Simulation summary

Crystal, Symmetry, System, Method, Interatomic distance of the most elongated W-S neighbor pair at 27.5% strain in tension [Å], Interatomic distance of the most elongated W-S neighbor pair at 30% strain in tension [Å]
tungsten(IV) sulfide (WS2), #194, "2H, uniaxial tensile stress along [10-10]", r2SCAN+rVV10, 2.796, 2.862